HoZnIn (space group P63/mmc) by r2SCAN meta-GGA => Zn–In nearest-neighbor distance 2.66 Å, Ho–Zn nearest-neighbor distance 3.21 Å